Simulation summary

InN in F-43m, (110) surface, 14.3 Å film by r²SCAN+rVV10 (remark: doubtful: it includes the strain energy of another functional's geometry) => surface energy 1.66 J/m2
wurtzite GaSb in P63mc, (11-20) surface, 10.7 Å film by DFT-r2SCAN => surface energy 0.49 J/m2
Cd2 Ni3 Sn2 in C2/m, (001) surface, 14.7 Å thick by optB88-vdW (remark: doubtful: it includes the strain energy of another functional's geometry) => surface energy 1.08 J/m2
WMo2C3 in Cm, (010) surface, 5.8 Å film by DFT-r2SCAN => surface energy 3.66 J/m2
Mg1 O2 Zn1 in P3m1, (11-20) surface, 6.5 Å thick by PBEsol+D3(BJ) => surface energy 1.75 J/m2
platinum monosulfide in P4<sub>2</sub>/mmc, (101) surface, 18.3 Å thick by RPBE (remark: doubtful: it includes the strain energy of another functional's geometry) => surface energy 0.61 J/m2
NiAs-type iron monotelluride, (11-20) surface, 8.0 Å thick by SevenNet-l3i5 (machine-learned potential) => surface energy 0.62 J/m2
CsCl-type LiHg in Pm-3m, (110) surface, 4.6 Å thick by MACE-MPA-0 (machine-learned potential) => surface energy 0.50 J/m2
Al3 In1 P2 Sb2 in Cm, (010) surface, 8.4 Å thick by DFT-PBEsol (remark: doubtful: it includes the strain energy of another functional's geometry) => surface energy 0.69 J/m2
ruthenium diboride in Pmmn, (100) surface, 8.6 Å thick by DFT-r2SCAN => surface energy 2.67 J/m2
wurtzite magnesium telluride in P6<sub>3</sub>mc, (10-10) surface, 12.0 Å thick by PBE+D3(BJ) (remark: doubtful: it includes the strain energy of another functional's geometry) => surface energy 0.43 J/m2
Al1 In2 Sb3 in P3m1, (11-20) surface, 4.5 Å thick by DFT (LDA) => surface energy 0.49 J/m2
AgCuAs2S2 in Pmn21, (100) surface, 7.8 Å film by PET-OMat-S (machine-learned potential) => surface energy 0.33 J/m2
Al1 Ga1 Mg1 O4 in R3m, (11-20) surface, 4.7 Å thick by PET-MAD-S 1.6 (machine-learned potential) => surface energy 1.02 J/m2
ferroelectric lithium tantalate in R3c, (11-20) surface, 7.7 Å thick by DFT-PBE (remark: doubtful: it includes the strain energy of another functional's geometry) => surface energy 1.31 J/m2
Cu1 Si2 Zr1 in P4/nmm, (100) surface, 7.4 Å thick by CHGNet 0.3.0 (machine-learned potential) => surface energy 1.31 J/m2
MnP-type chromium arsenide, (010) surface, 3.6 Å thick by DFT-r2SCAN (remark: doubtful: it includes the strain energy of another functional's geometry) => surface energy 0.72 J/m2
Nb1 Ni3 in Pmmn, (100) surface, 8.4 Å thick by WC (remark: doubtful: it includes the strain energy of another functional's geometry) => surface energy 2.46 J/m2
titanium monosilicide in Cmmm, (010) surface, 22.7 Å thick by DFT-PBEsol => surface energy 1.38 J/m2
Ni1 S1 Se1 in P2<sub>1</sub>/c, (001) surface, 11.4 Å thick by PET-OMat-S (machine-learned potential) => surface energy 0.21 J/m2
NaMnP in P4/nmm, (100) surface, 9.3 Å film by DFT-PBE (remark: doubtful: it includes the strain energy of another functional's geometry) => surface energy 0.94 J/m2
Hf1 O4 Sn1 in I4<sub>1</sub>md, (110) surface, 9.7 Å thick by DFT-r2SCAN => surface energy 1.52 J/m2
HfZrO4 in I41/a, (110) surface, 5.4 Å film by DFT-PBEsol => surface energy 1.77 J/m2
face-centered cubic elemental silver, (001) surface, 10.1 Å thick by MEAM (force field) => surface energy 0.97 J/m2; vs expt.: Ag (Fm-3m): mean surface energy 1.13 J/m² (solid-vapor interface)
Cs1 Cu1 O1 in Cmcm, (100) surface, 5.9 Å thick by DFT-PBEsol => surface energy 0.19 J/m2
magnesium germanium nitride in P3m1, (11-20) surface, 9.7 Å thick by PBE+D3(BJ) (remark: doubtful: it includes the strain energy of another functional's geometry) => surface energy 1.46 J/m2
B2 SiRu, (110) surface, 4.1 Å thick by DFT-PBEsol => surface energy 2.12 J/m2
Mo1 Si4 W1 in C2/m, (100) surface, 8.1 Å thick by RPBE (remark: doubtful: it includes the strain energy of another functional's geometry) => surface energy 2.22 J/m2
YPb2VO6 in Amm2, (010) surface, 6.2 Å film by DFT-PBEsol => surface energy 0.60 J/m2
Al7 Cu1 in Pmmm, (110) surface, 6.8 Å thick by DFT-PBEsol => surface energy 0.92 J/m2
Zn3SeTe2 in P3m1, (11-20) surface, 8.5 Å film by RPBE+D3 (remark: doubtful: it includes the strain energy of another functional's geometry) => surface energy 0.34 J/m2
zinc-blende aluminum arsenide, (110) surface, 14.2 Å thick by DFT-PBEsol => surface energy 0.82 J/m2